At the DFT (r2SCAN) level, HfNbC2 in P-6m2 (remark: doubtful: two programs disagree under PBEsol; without LO-TO splitting) shows a top zone-centre optical mode of 677 cm⁻¹.
At the hybrid DFT (HSE06) level, V5RuSi2 in P-4m2 (on the lattice of V5RuGe2) shows a D(E) averaged from about 0.2 eV below to about 0.2 eV above EF of 0.369 states/eV per atom.